First-principles data

| crystal | case | method | d_min(Sc–H) [angstrom] | d_min(Sc–N) [angstrom] |
|---|---|---|---|---|
| gaseous ScH(NEtMe)2⁺ | doublet, rearranged, cation of: bis(ethylmethylamido)hydridoscandium | ωB97X-D3(BJ) | 1.804 | 1.910 |